The (111) surface of Ba3Sn5 (space group Cmcm) was studied in DFT-r2SCAN, where its E_surf equals 0.5 J/m^2.

Within DFT-HSE06, Al2Cu2S3Te (space group C2) is found to have a κ_ph at 300 K along the most thermally conductive direction, from the BTE at the HSE06 level of 4.99 W m-1 K-1.

Cu2MgGeTe4 (space group I-42m) was studied in DFT-HSE06, where its calculated bandgap equals 0.9 eV.

As6Ba2Cu7O24 (space group P-1) (element: Cu) was studied in PBEsol+U+V (U and V by linear response), where its maximum local magnetic moment (PBEsol+U+V) equals 0.76 μB.

Within Boltzmann transport with scattering in proportion to the density of states (r2SCAN's bands fitted to HSE06's, with spin-orbit coupling), CuZn2InSe4 (space group I-42m) (temperature: 600, bands: hse06, doping: 21) is found to have a Seebeck coefficient at 600 K and a hole concentration of 10²¹ cm⁻³ with a scattering rate proportional to the density of states of 48 μV K⁻¹.

Within Boltzmann equation in the hybrid HSE06, Gd2O4Sr (space group Pnma) (remark: without scattering by spins) is found to have a highest-to-lowest directional ratio of lattice thermal conductivity κ_l at 300 K obtained by solving the BTE with HSE06 of 2.43, a HSE06 lattice thermal conductivity along the least conductive direction at 300 K of 1.66 W m-1 K-1 and an average κ_L at 300 K (HSE06, BTE) of 2.51 W m-1 K-1.

BiNbTi2 (space group P4/mmm) was studied in DFT-r2SCAN, where its bulk modulus B equals 126 GPa.

Within r2SCAN with the coupling to phonons, GaNd4Pd3 (space group Pmm2) is found to have an electronic specific heat coefficient γ calculated with r2SCAN of 19.83 mJ/(mol K²).

The (11-22) facet of Ni2Se3 (space group P-31c) was studied in r2SCAN+rVV10, where its vacuum work function equals 5.4 eV.

Gd4Mo4O11 (space group Pbam) was studied in PBEsol+U, on the structure from r2SCAN+U, of the electrons alone, at long wavelengths, where its optical anisotropy Δn equals 0.225 and its refractive index n equals 2.534.

InLa2O2 (space group I4/mmm) was studied in DFT-r2SCAN, where its magnetic moment equals 0.0 μB per atom.

Within r2SCAN, of the electrons alone, at long wavelengths, O13Sc2Zr5 (space group R3) is found to have an optical anisotropy Δn of 0.005 and a refractive index n of 2.211.

The (401) surface of SrPd2Sn4 (space group Cmcm) was studied in r2SCAN+rVV10, where its vacuum work function equals 3.8 eV.

Within DFT-r2SCAN, Sc3BO6 (space group Cmc21) is found to have an electronic contribution to the dielectric constant from r2SCAN of 4.26.

The (01-18) facet of BiSn3Te4 (space group R-3m) was studied in r2SCAN+rVV10, where its E_surf equals 0.3 J/m^2.

Within r2SCAN+rVV10, KAgGeF6 (space group P312) is found to have a G of 9 GPa and a tensile modulus of 24 GPa.